DFT results

According to LDA, Sc₂CuAuC (P4/mmm) (under 4 GPa pressure) has a density of states within about 0.2 eV of the Fermi level of 0.560 states/eV per atom. According to PBEsol, Ta₂GaB (P6₃/mmc) has a lowest optical phonon at the zone centre (negative if imaginary) of 64.67 cm⁻¹, a resistivity from phonons at 300 K (in the basal plane) of 15.75 μΩ cm, a resistivity from phonons at 300 K (along c) of 12.09 μΩ cm, an electron-phonon coupling constant λ of 0.185 and an electrons' mean free path at 300 K of 15.70 nm. At the r2SCAN level, Pb₅HgSe₃Te₃ (P3m1) shows a calculated band gap of 0.61 eV. According to r2SCAN, rhombohedral nickel trifluoride (R-3c) (remark: doubtful) has a mean distance to the nearest neighbour of 1.858 Å, a lattice constant a of 4.787 Å and a lattice constant c of 12.88 Å. According to r2SCAN, LuSc₂InN (P4/mmm) has a resistivity times mean free path, ρλ (along c) of 21.12 10⁻¹⁶ Ω m². According to PBEsol, AgGaSn2 (P4/mmm) (remark: without LO-TO splitting) has a top optical phonon of 120 cm-1. According to r2SCAN, CaLaGaSi (Amm2) has a lattice constant a of 4.094 Å, a lattice constant b of 4.557 Å, a lattice constant c of 11.16 Å, a density of 4.418 g/cm³, a mean distance to the nearest neighbour of 2.860 Å and a mean distance from Ga to its 2 nearest neighbours of 2.562 Å. According to PBEsol, Th3P4-type zirconium(IV) nitride ((001) plane strained biaxially by -1%) has an energy relative to the unstrained cell of 3.392 meV/atom and a mean in-plane stress, positive in tension of -5.181 GPa. According to r2SCAN, Ag₂Al (C2/c) has a density of states within about 0.2 eV of the Fermi level of 0.293 states/eV per atom. Measurements on unstrained In2O3 (cubic, Ia-3) find a band gap of 2.8 eV (direct). According to PBE0, Rh2O3(II)-type indium oxide ((001) plane strained biaxially by +3%) has a calculated band gap of 2.84 eV. At the PBEsol level, CuAgSn₂N₂O₂ (Pm) (lattice fixed to that of CuAgGe₂N₂O₂) shows a lowest optical phonon at the zone centre (negative if imaginary) of -56.28 cm⁻¹. At the PBEsol level, wurtzite InN (P63mc) (+3% uniaxial strain along [1-100], other dimensions held) shows an energy relative to the unstrained cell of 8.467 meV/atom and a uniaxial stress, positive in tension of 6.234 GPa. According to r2SCAN, In₆NbSbTe₄ (C2/m) has a density of states within about 0.4 eV of the Fermi level of 0.427 states/eV per atom, a shear modulus (Hill average) of 13.54 GPa, a Young's modulus (Hill average) of 35.88 GPa, a Poisson's ratio (Hill average) of 0.325, a longitudinal speed of sound in a polycrystal of 2.783 km/s and a transverse speed of sound in a polycrystal of 1.419 km/s. At the LDA level, T′-La2CuO4 (I4/mmm) (+3% biaxial strain in the (110) plane, other dimensions held) shows a density of states within about 0.2 eV of the Fermi level of 0.148 states/eV per atom, an energy relative to the unstrained cell of 25.53 meV/atom and a mean in-plane stress, positive in tension of 9.208 GPa. At the r2SCAN level, Hf2TiCN2 (I4/mmm) (on the lattice of Hf2ZrCN2) shows a phonon-limited resistivity at 300 K of 23.7 μΩ cm. At the LDA level, CrB-type YGe (Cmcm) ((001) plane strained biaxially by -1.6%) shows a density of states within about 0.2 eV of the Fermi level of 0.515 states/eV per atom, a mean Fermi velocity of 4.440 10⁵ m/s, an energy relative to the unstrained cell of 7.447 meV/atom and a mean in-plane stress, positive in tension of -3.341 GPa.